With r2SCAN, we obtain for a Ga atom (bonded to 4 O; 3.63 Å from the defect) at interstitial H (charge +1; as a hydroxyl; nearest metals Zn at 2.5 Å, In at 2.6 Å, Ga at 3.0 Å, In at 3.0 Å and In at 3.2 Å) in amorphous InGaZnO4 (remark: not checked against measurements; a learned potential made the glass; includes a lasting rearrangement of the glass; without the cell's charged background, about 0.2 eV higher per unit of positive charge; with the core hole its sign may differ) an initial-state Ga 1s binding-energy shift (relative to its element's mean in the defect-free film) of -0.08 eV and an initial-state Ga 1s binding-energy shift (relative to the same atom without the defect) of -0.28 eV.